First-principles data

crystal & symmetry & expt. & method & remark & result \\
\hline
Ge0.59375Si0.40625–Ge0.25Si0.75 heterointerface on Si(001) & - & - & HSE06 with spin–orbit coupling & - & conduction-band edge of Ge0.25Si0.75 above that of Ge0.59375Si0.40625 -0.134 eV; valence-band edge of Ge0.59375Si0.40625 above that of Ge0.25Si0.75 0.356 eV; computed bandgap of Ge0.59375Si0.40625 0.713 eV; computed bandgap of Ge0.25Si0.75 0.935 eV \\
NaCl-type GdSb (100) on a trigonal HfS2 (0001) substrate & - & - & r2SCAN+rVV10 & this method failed a lab check: work of separation & work of separation W_sep 0.467 J/m^2 \\
rhombohedral Al4C3 (0001) on trigonal CaI2 (0001) & - & - & r2SCAN+rVV10 with HSE06 band edges & - & valence-band edge of Al4C3 above that of CaI2 2.05 eV; conduction-band edge of Al4C3 above that of CaI2 -0.0839 eV \\
Ag (111) on a PbF2 (110) (fluorite structure) substrate & - & - & r2SCAN+rVV10 & this method failed a lab check: a work of adhesion's change between two substrates & work of separation W_sep 0.470 J/m^2; adhesion energy W_ad (capped at twice the metal's surface energy) 0.469 J/m^2; Young's contact angle 128 ° \\
hexagonal Al5C3N (0001) on tetragonal MnF2 (101) & - & - & r2SCAN+rVV10 with HSE06 band edges & - & valence-band edge of Al5C3N above that of MnF2 1.60 eV; conduction-band edge of Al5C3N above that of MnF2 -0.918 eV \\
rhombohedral Pt3Te4 (0001) on a monoclinic Ta2O5 (110) substrate & - & - & r2SCAN+rVV10 & - & shortest interatomic distance across the interface 2.96 Å; interfacial dipole shift -0.797 eV \\
trigonal La2O2S (0001) on monoclinic AlNbO4 (001) & - & - & r2SCAN+rVV10 with HSE06 band edges & - & valence-band edge of La2O2S above that of AlNbO4 1.63 eV; conduction-band edge of La2O2S above that of AlNbO4 0.596 eV \\
orthorhombic CaZrO3 (100) on a tetragonal SnO2 (100) substrate, lattice match 2 & - & - & r2SCAN+rVV10 & - & work of separation W_sep 2.10 J/m^2; shortest interatomic distance across the interface 2.00 Å; interfacial dipole shift -1.79 eV \\
1L-SnS/1L-Bi2Te3 & - & - & r2SCAN+rVV10 with HSE06 band edges & unreliable, as it has next to no gap & conduction-band edge of SnS above that of Bi2Te3 1.92 eV \\
I4/mmm La2BiO2(103) on Fm-3m TaN(100) & - & - & r2SCAN+rVV10 & - & work of separation W_sep 1.60 J/m^2; shortest interatomic distance across the interface 2.04 Å; Φ(La2BiO2) − Φ(TaN) 0.424 eV \\
GaAs–In0.25Al0.4375Ga0.3125As0.0625P0.9375 heterointerface on GaAs(001) & - & - & HSE06 with spin–orbit coupling & - & valence-band edge of GaAs above that of In0.25Al0.4375Ga0.3125As0.0625P0.9375 0.636 eV; computed bandgap of GaAs 1.30 eV \\
cubic Sr3SnO (110) on an orthorhombic K2SO4 (010) substrate & - & - & r2SCAN+rVV10 & this method failed a lab check: work of separation & work of separation W_sep 0.471 J/m^2 \\
β-In0.5Al0.5GaO3–β-Ga1.5In0.5O3 heterointerface on β-In0.5Al0.5GaO3(−201) & - & - & a dielectric-dependent hybrid with spin–orbit coupling & - & conduction-band edge of β-Ga1.5In0.5O3 above that of β-In0.5Al0.5GaO3 -0.265 eV; computed bandgap of β-In0.5Al0.5GaO3 4.69 eV; computed bandgap of β-Ga1.5In0.5O3 4.51 eV \\
cubic CoSi (110) on a monoclinic MoO2 (100) substrate, lattice match 2 & - & - & r2SCAN+rVV10 & - & work of separation W_sep 1.47 J/m^2; shortest interatomic distance across the interface 1.68 Å; Φ(CoSi) − Φ(MoO2) 0.785 eV \\
GaN covered by Si0.8Ta0.2O1.28N0.55 & - & - & r2SCAN with hybrid band edges & a learned potential made the glass; this method failed a lab check: barrier for electrons & electron injection barrier 1.93 eV \\
rhombohedral RbSmS2 (10-14) on a hexagonal LaBr3 (10-10) substrate & - & - & r2SCAN+rVV10 & - & work of separation W_sep 0.359 J/m^2; shortest interatomic distance across the interface 2.91 Å; interfacial dipole shift -1.41 eV \\
Im-3m V(100) on F-43m CdTe(100) & - & V on CdTe: Schottky barrier for holes = 1.07 eV & r2SCAN+rVV10 with HSE06 band edges & this method failed a lab check: a barrier's change between two metals on one substrate & E_c − E_F at the interface -0.138 eV; E_F − E_v at the interface 1.43 eV \\
cubic Ag2O (110) on cubic NaBr (110), lattice match 2 & - & - & r2SCAN+rVV10 with HSE06 band edges & - & valence-band edge of Ag2O above that of NaBr 1.84 eV; conduction-band edge of Ag2O above that of NaBr -2.47 eV \\
NaCl-type barium monoxide & - & - & DFT-r2SCAN & - & V/N 21 Å³/atom \\
triclinic Te3SeO8 (001) on a cubic ErAuSn (110) substrate & - & - & r2SCAN+rVV10 & - & work of separation W_sep 1.05 J/m^2; shortest interatomic distance across the interface 2.08 Å; interfacial dipole shift 0.559 eV \\
HfTi4N4 & C2/m & - & DFT-r2SCAN & - & crystallographic density D_x 7.11 g/cm^3; energy relative to competing phases 53 meV/atom; E_coh 6.68 eV atom⁻¹; DOS(E_F) 0.57 per eV per atom \\
Fd-3m Mg2GeO4(110) on Pnma LaScO3(100), fit 2 & - & - & r2SCAN+rVV10 with HSE06 band edges & - & valence-band edge of Mg2GeO4 above that of LaScO3 -0.441 eV; conduction-band edge of Mg2GeO4 above that of LaScO3 -1.03 eV \\
cubic Cs2PbCl6 (111) on rhombohedral Sb2Te3 (0001) & - & - & r2SCAN+rVV10 with HSE06 band edges & - & valence-band edge of Cs2PbCl6 above that of Sb2Te3 -2.35 eV; conduction-band edge of Cs2PbCl6 above that of Sb2Te3 -0.139 eV \\
face-centered cubic Al (100) on a cubic YSb (100) substrate & - & - & r2SCAN+rVV10 & - & work of separation W_sep 1.13 J/m^2; shortest interatomic distance across the interface 2.95 Å; Φ(Al) − Φ(YSb) 0.208 eV \\
rhombohedral KHoS2 (0001) on a hexagonal BN (0001) substrate & - & - & r2SCAN+rVV10 & - & work of separation W_sep 0.193 J/m^2; shortest interatomic distance across the interface 3.31 Å; interfacial dipole shift -0.0495 eV \\
fcc Cu (110) on a rhombohedral InSe (0001) substrate, lattice match 2 & - & - & r2SCAN+rVV10 & this method failed a lab check: work of separation & work of separation W_sep 0.894 J/m^2 \\
tetragonal KAlF4 (102) on tetragonal SnO2 (101), lattice match 2 & - & - & r2SCAN+rVV10 with HSE06 band edges & - & valence-band edge of KAlF4 above that of SnO2 -2.34 eV; conduction-band edge of KAlF4 above that of SnO2 4.51 eV \\
Fm-3m NiO(100) on I4mm Pb2ZrTiO6(110) [perovskite (100)] & - & - & r2SCAN+rVV10 with HSE06 band edges & - & valence-band edge of NiO above that of Pb2ZrTiO6 0.372 eV \\
orthorhombic CuTe (001) on a cubic La2Hf2O7 (110) substrate & - & - & r2SCAN+rVV10 & this method failed a lab check: work of separation & work of separation W_sep 0.293 J/m^2 \\
Ca on Si(001) & - & - & DFT-r2SCAN & - & specific interface energy γ_i -0.514 J/m^2 \\
hexagonal WB2 (0001) on a tetragonal Cu2CdSiTe4 (103) substrate & - & - & r2SCAN+rVV10 & - & shortest interatomic distance across the interface 2.52 Å; interfacial dipole shift -0.0287 eV \\
Pnma BaH2(100) on I4/m Ga2Te5(101), fit 3 & - & - & r2SCAN+rVV10 with HSE06 band edges & - & valence-band edge of BaH2 above that of Ga2Te5 -0.959 eV; conduction-band edge of BaH2 above that of Ga2Te5 1.43 eV \\